Calculated properties

* cubic boron arsenide, As_{B}-Hᵢ pair, defect charge 0, point group C3v: r2SCAN meta-GGA H–As bond length at the defect (64-site supercell, single k-point) 1.581 Å, total spin moment m_spin 1 Bohr magnetons
* InGaZnO₄ (amorphous), nearest metal to an H on metal at interstitial H (charge -1): HSE06 ΔSCF on r2SCAN geometries (remark: not checked against measurements; a learned potential made the glass; some sites include a lasting rearrangement of the glass; most sites probably have a lower form) In 3d XPS BE shift variability between sites where the probed atom is In (1 SD, n = 17) 0.22 eV, Zn 2p XPS BE shift variability between sites where the probed atom is Zn (1 SD, n = 31) 0.24 eV